We ran PBE on Ta5NbN3 [Cm, No. 8] and found that its volume is 13.5 Å³ per atom. When In2NP [P3m1] (+1.6% biaxial strain in the (10-10) plane) is calculated with PBEsol, the volume is 20.5 Å³ per atom. When FePtGa2 [P4/mmm, No. 123] is calculated with PBE (remark: doubtful: it includes the strain energy of another functional's geometry), the formation energy is -0.28 eV per atom. We ran SCAN on RuCo2NiSi8 [P2/m, No. 10] (-0.5% biaxial strain in the (001) plane) and found that its density of states within about 0.4 eV of the Fermi level is 0.313 states/eV per atom.